Computed values

α-cristobalite SiO2(101) with 2.4 OSiMe3 and 2.4 OH per nm², surface Si atom (bonded to O and 2 C, and to O of the adsorbate; 1.4 Å below the adsorbate-free surface's top heavy atom) beside reacted acetic acid (turned into C3H7O2 (with CH3 from the slab, on Si)), coverage 0.61 per nm² by r2SCAN+rVV10 (remark: one of several forms of this termination; other products may be lower) → bond length Si-O 1.63 Å, shortest bond length Si-C 1.84 Å, longest bond length Si-C 1.85 Å, bond length Si-O (to the adsorbate) 1.65 Å
bare Mo(110) surface, Si atom (bonded to O and 3 C) of intact adsorbed SiMe3(OMe), coverage = 0.89/nm2 by r2SCAN+rVV10 → bond length Si-O 1.71 Å, shortest bond length Si-C 1.85 Å, longest bond length Si-C 1.86 Å, height above the adsorbate-free surface's top heavy atom 3.6 Å